Calculated properties

- Al (Fm-3m), complex of two titanium atoms replacing two aluminum atoms, supercell, N_sites = 108: r²SCAN Ti–Ti distance in the lowest-energy configuration found 3.85 Å